Computed values

PBEsol on HSE06 geometries gives an O vacancy (charge 0; 3.0 Å into the amorphous Al2O3 from the interface at the Ga face (0001) of Al0.25Ga0.75N; nearest its centre are Al at 1.9 Å, Al at 2.0 Å and Al at 2.0 Å) in a stack of Al₂O₃ film on the Al₀.₂₅Ga₀.₇₅N(0001) substrate (remark: atoms' shifts narrowly missed their lab check; one small model of the interface; the glass has partly ordered) an initial-state Al 2p binding-energy shift caused by the defect (one atom 3.2 Å from the defect's centre) of 0.02 eV and an initial-state Al 2p binding-energy shift caused by the defect (one atom 3.3 Å from the defect's centre) of -0.03 eV.